1. trigonal Ga₃N₂P (space group P3m1, #156), indium substituting for gallium (next to 1 N), substitution level 1/12: BEEF-vdW density of states within about 0.4 eV of the Fermi level 0.079 states/eV per atom
2. Nb5V (space group C2/m), (110) surface, 12.2 Å film: PBEsol density of states within about 0.2 eV of the Fermi level 1.323 states/eV per atom
3. monoclinic AlAuS₂ (space group P2/c, #13), (110) face, 9.4 Å thick layer: HSE06 surface energy 0.6 J/m2
4. NiRuMo, (010) thin film, approximately 8 Å thick, indexed in the ordered unit cell, with Co on the outermost Ni sites: HSE06 (remark: doubtful) work function 4.5 eV
5. ScSe2, Ti substituting for Sc in a sheet, 1 in 12: PBEsol ionization energy 5.3 eV
6. monoclinic Zn₈Ag₃La₃ (space group C2/m, #12), neutral silver monovacancy (next to 4 Ag and 4 Zn), supercell size: 28 atoms, reference: pure elements: PBEsol formation energy 1.6 eV
7. Pt2NiCu5 (space group Pbam), neutral Ni-on-Cu antisite (site 3 of 3), 32-atom cell, from the pure elements: PBEsol formation energy 0.2 eV
8. ZrTi5C6 (space group P4/mmm): PBEsol density of states within about 0.4 eV of the Fermi level 0.161 states/eV per atom
9. MgAl2SeS3 (space group Cm): TM volume 22 Å³/atom
10. orthorhombic IrZr₃N (space group Cmcm, #63), niobium substituting for zirconium (15-fold site), substitution level 1/18: PBEsol density of states within about 0.4 eV of the Fermi level 0.605 states/eV per atom
11. trigonal Pd₂IrTe₆ (space group P3̄1m, #162), (101̄0) face, 6.2 Å thick layer: HSE06 density of states within about 0.2 eV of the Fermi level 0.555 states/eV per atom
12. tetragonal Zn₄CuHf₅ (space group P4/mmm, #123), neutral hafnium monovacancy (site 1 of 3), supercell size: 40 atoms, reference: pure elements: BEEF-vdW (remark: doubtful: it includes the strain energy of another functional's geometry) formation energy 1.5 eV
13. tetragonal Ag₄RuY₅ (space group P4/mmm, #123), (110) face, 9.9 Å thick layer: r2SCAN theoretical band gap 0.0 eV
14. Ti2V2Mn (space group I4/mmm): r2SCAN+rVV10 density of states within about 0.2 eV of the Fermi level 1.043 states/eV per atom
15. In3GaAlSb5 (space group Imm2): MACE-MPA-0+D3(BJ) (machine-learned potential) bulk modulus 49 GPa
16. triclinic Sn₃Pb₄Te₇ (space group P1̄, #2), neutral oxygen at an interstitial site, 28 atoms per supercell: r2SCAN theoretical widest gap near the Fermi level 0.563 eV, theoretical gap between filled and empty levels 0.000 eV